Computed values

We ran r²SCAN+rVV10 on an isolated Ru adatom on 2 ML of pseudomorphic Cu on Mo(110) (remark: probably depends on the cell's size; functionals disagree on its spin; the added element's arrangement is assumed) and found that its shortest interatomic distance to Cu at the top of the lowest hopping barrier is 2.40 Å, its height h at the TS of the most favorable hop, above the top atom of the clean surface is 0.08 Å, its Bader charge at the transition state for the most favourable hop is -0.12 e and its absolute value of the Hirshfeld-projected spin moment on the adatom, easiest-hop TS is 1.54 μB. When a single W adatom on the Cu(111) surface alloy with 25 at.% Pd in the outermost layer is calculated with r²SCAN+rVV10 (remark: the added element's arrangement is assumed), the shortest distance to an Cu atom at the most stable adsorption site is 2.44 Å, the height above the topmost atom of the clean surface at the most stable adsorption site is 1.80 Å, the Bader partial charge at the energetically preferred site is 0.39 e and the abs(μ_spin) on the adatom (Hirshfeld, lowest site) is 3.42 μB. We ran r²SCAN+rVV10 on an isolated Co adatom on 2 ML of pseudomorphic Cu on Ir(111) (remark: the added element's arrangement is assumed) and found that its shortest interatomic distance to Cu at the top of the lowest hopping barrier is 2.32 Å, its height h at the TS of the most favorable hop, above the top atom of the clean surface is 1.65 Å, its Bader charge at the transition state for the most favourable hop is 0.12 e and its absolute value of the Hirshfeld-projected spin moment on the adatom, easiest-hop TS is 2.15 μB. We ran r²SCAN+rVV10 on an isolated Co adatom on a pseudomorphic Cu monolayer on Pt(111) (remark: the added element's arrangement is assumed) and found that its shortest interatomic distance to Cu at the top of the lowest hopping barrier is 2.31 Å, its height h at the TS of the most favorable hop, above the top atom of the clean surface is 1.61 Å, its Bader charge at the transition state for the most favourable hop is 0.15 e and its absolute value of the Hirshfeld-projected spin moment on the adatom, easiest-hop TS is 2.16 μB.